Computed values

With r2SCAN+rVV10, we obtain for C7H9BrCuN in C2/c a formation energy of -0.1 eV/atom.
Calculations on Ba$_2$CdTe$_2$F$_2$ in P$\bar{4}$m2 with r2SCAN+rVV10 yield a CBM effective mass of 0.32 m₀.
Calculations on Gd5C2Cl9 in P21/c with r2SCAN+rVV10 yield an average volume per atom of 25 A^3/atom.
With HSE, we obtain for KLiGeCl4 in P21/m a calculated band gap of 4.2 eV.